First-principles data

bare W(110) surface, ordered monolayer of the alcohol C18H38O (R-OH → RO* + ½ H2, R = octadecyl), 4.04 molecules per square nanometre, with 2 in the computational cell by rev-vdW-DF2 -> number of gauche defects in the tails 0 per cell, average number of bonds formed with the substrate 3 per molecule, mean bond length between adsorbate O and surface W 2.21 Å
bare α-Al2O3(0001), ordered monolayer of the carboxylic acid C9H18O2 (R-COOH → RCOO* + H*, R = octyl, H* on a surface anion), 2.56 molecules per nm², 1 per cell by rev-vdW-DF2 -> number of gauche defects in the tails 0 per cell, average number of bonds formed with the substrate 2 per molecule, mean bond length between adsorbate O and surface Al 1.89 Å